First-principles data

cubic CrNiRuAl (F-43m, No. 216) was studied in r2SCAN, where its minimum chromium–nickel bond distance d_min equals 2.54 Å, its minimum chromium–ruthenium bond distance d_min equals 2.54 Å and its minimum nickel–aluminum bond distance d_min equals 2.54 Å.

Within r²SCAN+rVV10, rhombohedral CsNaPb₂I₆ (R3, No. 146) is found to have a minimum lead–iodine bond distance d_min of 3.16 Å, a minimum sodium–iodine bond distance d_min of 3.27 Å and a minimum cesium–iodine bond distance d_min of 3.69 Å.

Within r2SCAN, tetragonal CrRh₄Pt₄ (I4/mmm, No. 139) is found to have a shortest Rh–Rh bond length of 2.65 Å and a minimum chromium–platinum bond distance d_min of 2.66 Å.

Within r2SCAN, Li4GdBiO6 (C2) is found to have a minimum lithium–oxygen bond distance d_min of 2.03 Å, a minimum bismuth–oxygen bond distance d_min of 2.11 Å and a minimum gadolinium–oxygen bond distance d_min of 2.29 Å.